isolated Ga⁰–Sn⁰ atom pair, lowest-energy state found, with respect to the isolated atoms by scalar-relativistic MP2 (remark: not checked against measurements) → interaction energy at a separation of 2.4 Å -1.951 eV